DFT results

transition-state theory on ωB97M-V//r2SCAN+rVV10 gives the etch step (*Si)3SiH + HF(g) + NH3(g) → (*Si)3SiF + H2(g) + NH3(g) (HF replacing H, with NH3 as the proton's relay) on Si(111) with every top Si atom bearing a single H (lateral cell area of 1.15 nm²) (remark: r2SCAN+rVV10 missed its lab check on barriers) a log10 of the rate constant (s⁻¹) from the adsorbed state at 25 °C of -3.5, a log10 of the rate constant (s⁻¹) from the adsorbed state at 250 °C of 2.6 and a log10 of the rate constant (s⁻¹) from the adsorbed state at 600 °C of 5.8.